Calculated properties

HSE06 gives CaBe2As2 (I4/mmm) a calculated VBM–CBM gap of 1.13 eV.